According to r2SCAN+rVV10, ClF3 adsorbed on Ge(100)-(2×1), with one OH and one H on each dimer, and every OH on the same side of the row (coverage 0.78 per nm², intact) (remark: at best metastable, as a reacted form is lower in r2SCAN+rVV10) has a Q$_{Bader}$(adsorbate), net of -0.26 e and a vacuum level shift upon adsorption of 0.55 eV.

At the LAK on r2SCAN geometries level, a Ga atom (bonded to 4 O; 3.94 Å from the defect) at an O vacancy (charge +2; the missing O was bonded to 3 Ga; nearest metals Ga at 1.6 Å, Ga at 2.0 Å, Ga at 2.1 Å, Ga at 3.6 Å and Ga at 3.6 Å) in amorphous Ga$_{2}$O$_{3}$ (remark: such values missed their lab check; a learned potential made the glass; includes a lasting rearrangement of the glass; the sign means little, as η is near 1) shows a gallium-71 quadrupolar coupling C_Q of 14.4 MHz.

At the r2SCAN+rVV10 level, the reaction Ti* + 4 F* + 2 HCOOH(g) → Ti vacancy + TiF2(HCOO)2(g) + 2 HF(g) at a top Ti atom (originally bonded to 4 O and 2 F) on fluorinated anatase TiO$_{2}$(101), with 10.3 F per nm² (1.16 nm² surface cell) (remark: this method missed its lab check on which materials etch) shows an overall reaction energy per atom removed of 4.27 eV.

At the binary-encounter-Bethe (BEB) theory on G0W0 levels//ωB97X-D3(BJ) level, gaseous Ru(PF3)5 (name: pentakis(trifluorophosphine)ruthenium) (remark: not checked against measurements) shows a total electron-impact ionization cross section at the peak of 34.2 Å² and an electron energy E$_{max}$ at peak ionization cross section of 106 eV.